First-principles data

According to ωB97M-V//r²SCAN+rVV10, the reaction Hf-O-H* + SiCl4 → Hf-O-SiCl3* + HCl (next cycle's ligand exchange; following O-H* + HfCl4 → O-HfCl3* + HCl and then O-HfCl3* + H2O → O-HfCl2(OH)* + HCl and then O-HfCl2(OH)* + H2O → O-HfCl(OH)2* + HCl and then O-HfCl(OH)2* + H2O → O-Hf(OH)3* + HCl; the grafted Hf is bonded to one O and one OH of the surface) on hydroxylated α-cristobalite SiO₂(101) with 4.9 single silanols per nm² (1.63 nm² simulation cell) (remark: not checked against measurements) has a reactant adsorption energy (negative if bound) of -0.69 eV, a reaction energy from separated reactants to separated products of -0.53 eV, a best-site reaction energy including product desorption, from separated reactants to separated products (best of the sites found) of -0.77 eV, a pre-desorption reaction energy, from separated reactants to adsorbed products of -1.01 eV and an energy required to desorb the gaseous product of 0.48 eV.

At the RPBE//r²SCAN+rVV10 level, the ligand transfer O* + BF3 → O-BF2* + F*, which hands F to a top Hf atom (originally bonded to 6 O) on m-HfO₂(1̄11), clean surface (in-plane supercell area: 1.31 nm2) (remark: not checked against measurements) shows a reactant adsorption energy before reaction (negative means binding) of -1.23 eV and an energy of reaction, separated reactants to product of -0.97 eV.

At the rev-vdW-DF2//r²SCAN+rVV10 level, the reaction SiCl4 → SiCl3* + Cl* (dissociative adsorption) on bare Si(100), with buckled dimers (p(2×2)) (computational cell spanning 1.18 nm^2) (remark: not checked against measurements) shows an E_ads before reaction (negative = bound) of -0.48 eV, a final-state energy referenced to the separated reactants of -2.21 eV and a reaction energy (from the separated reactants to the product, at the best site found) of -2.50 eV.

According to rev-vdW-DF2//r²SCAN+rVV10, the reaction O-H* + MoO2Cl2 → O-MoO2Cl* + HCl (first ligand exchange) on La₂O₃ (0001) (hexagonal, hydroxylated, 10.0 OH/nm²) (1.20 nm² simulation cell) (remark: not checked against measurements; a more strongly bound state lies off this path; other bonds change too) has a reactant adsorption energy (negative if bound) of -2.48 eV.

At the r²SCAN+rVV10 level, the etch step CHF3(g) → CHF2 (near the surface, with no covalent bond to it) + F (on 1 Ni) (CHF3 breaking its C-F bond) on bare (100) facet of NiO (in-plane supercell area: 1.38 nm2) (remark: not checked against measurements; no Hubbard U) shows a reactant adsorption energy before reaction (negative means binding) of -0.44 eV.

At the r²SCAN+rVV10 level, the reaction Si2H6(g) + Cl* → SiH3* + SiH3Cl(g) (exchange with a surface group; the two bonds swap partners) at a surface Ge atom on chlorine-covered germanium (111) surface (1.25 nm² simulation cell) (remark: not checked against measurements) shows a reactant adsorption energy (negative if bound) of -0.18 eV and a reaction energy from separated reactants to separated products of -0.76 eV.

At the RPBE//r²SCAN+rVV10 level, the etch step (*Ge)(*Si)Si(OH)2 + H2O(g) → (*Ge)Si(OH)3 + *SiH (H2O breaking the Si-Si back bond; once the site has reacted with 1 H2O) on H/Si₀.₅Ge₀.₅(100)-(2×1) at a coverage of one H on each dimer atom (at the Si that starts bonded to O at 1.64, O at 1.65, Si at 2.36 and Ge at 2.41 Å, whose 2.36 Å bond breaks, 1.22 nm² cell) (remark: not checked against measurements; one random arrangement of the alloy) shows an E_ads of the reactant (negative if bound) of -0.20 eV and a relative energy of the product (separated reactants = 0) of -0.41 eV.

According to rev-vdW-DF2//r²SCAN+rVV10, the etch step *Ti + *OH + HCl(g) → *Ti-Cl + H2O(g) (HCl turning OH into H2O; once the site has reacted with 1 HCl) on clean anatase TiO₂(101) (in-plane supercell area: 1.16 nm2) (remark: not checked against measurements) has a reactant adsorption energy before reaction (negative means binding) of -0.62 eV, a reaction energy from the separated reactants to the separated products of 0.05 eV, an energy of the adsorbed product state with respect to the separated reactants of -0.57 eV and an E_des(product) of 0.61 eV.

At the RPBE//r²SCAN+rVV10 level, the reaction N-Hf(NMe2)3* + NH3 → N-Hf(NH2)(NMe2)2* + HNMe2 (co-reactant's ligand exchange; following N-H* + Hf(NMe2)4 → N-Hf(NMe2)3* + HNMe2; the grafted Hf is bonded to one NH and one NH2 of the surface) on β-Si3N4(0001) with 6.0 NH2 and 6.0 NH per nm² (1.50 nm² cell) (remark: not checked against measurements) shows a reactant adsorption energy (negative if bound) of -0.30 eV, a reaction energy from separated reactants to separated products of -0.51 eV, a best-site reaction energy including product desorption, from separated reactants to separated products (best of the sites found) of -0.38 eV, a pre-desorption reaction energy, from separated reactants to adsorbed products of 0.14 eV and an energy required to desorb the gaseous product of -0.65 eV.

According to HSE06-D3(BJ)//r²SCAN+rVV10, the reaction SiH2Cl2(g) → SiHCl2* + H* (dissociative adsorption; SiHCl2 goes to the C atom and H to the Si atom) at an atom of a step's edge and a top atom bonded to it (bare C and bare Si) on otherwise H-terminated 4H-SiC(0001) with bilayer steps (2.62 nm² simulation cell) (remark: not checked against measurements) has a reactant adsorption energy (negative if bound) of -0.83 eV and a product energy referenced to the separated reactants of -2.94 eV.

According to ωB97M-V//r²SCAN+rVV10, the ligand transfer F* + SiCl2(CH3)2 → Cl* + SiFCl(CH3)2, which hands Cl to the added Al atom (originally bonded to 5 F) on α-AlF₃(011̄2) with an added AlF₃ monomer (in-plane supercell area: 1.92 nm2) (remark: not checked against measurements) has a reactant adsorption energy before reaction (negative means binding) of -0.95 eV, a reaction energy from the separated reactants to the separated products of -0.17 eV, an energy of the adsorbed product state with respect to the separated reactants of -1.55 eV and an E_des(product) of 1.38 eV.

At the rev-vdW-DF2//r²SCAN+rVV10 level, the reaction H2 → H* + H* (dissociative adsorption) on clean Pt(111) (1.07 nm² simulation cell) (remark: not checked against measurements; its electronic state is in doubt) shows a reactant adsorption energy (negative if bound) of -0.04 eV, a product energy referenced to the separated reactants of -0.78 eV and a product energy referenced to the separated reactants, at the energetically preferred site found of -0.86 eV.

At the RPBE//r²SCAN+rVV10 level, the reaction O-H* + GaEt3 → O-GaEt2* + C2H6 (first ligand exchange) on hydroxylated β-Ga₂O₃ substrate, (010) face, OH site density 5.8 nm^-2 (terminal) and 5.8 nm^-2 (bridging) (1.37 nm² simulation cell) (remark: not checked against measurements) shows a reactant adsorption energy (negative if bound) of 0.51 eV, a reaction energy from separated reactants to separated products of -0.72 eV, a best-site reaction energy including product desorption, from separated reactants to separated products (best of the sites found) of -0.78 eV, a pre-desorption reaction energy, from separated reactants to adsorbed products of -0.42 eV and an energy required to desorb the gaseous product of -0.31 eV.

According to ωB97M-V//r²SCAN+rVV10, the reaction O-H* + SiMe3(NMe2) → O-SiMe3* + HNMe2 (first ligand exchange) on AlN(10-10), with one OH on each top Al and one H on each top N (0.93 nm² cell) (remark: not checked against measurements) has a reactant adsorption energy (negative if bound) of -0.76 eV, a reaction energy from separated reactants to separated products of -0.96 eV, a pre-desorption reaction energy, from separated reactants to adsorbed products of -1.28 eV and an energy required to desorb the gaseous product of 0.32 eV.